Simulation summary

formula  case  theory  remark  energy relative to the wurtzite phase [meV per formula unit]
Mg+Sn co-substituted AlN in the zinc blende structure (cation site fractions: Mg 16.7%, Sn 16.7%)  stress-free, Al32Mg8Sn8N48 SQS supercell, one configuration  DFT (LDA)  not checked against measurements  13.9
GaN, layered hexagonal, buckling suppressed by constraint, cation-site dopants Zn (12.5%) and W (4.17%)  stress-free, Ga40Zn6W2N48 SQS supercell, one configuration  DFT (LDA)  not checked against measurements  361.5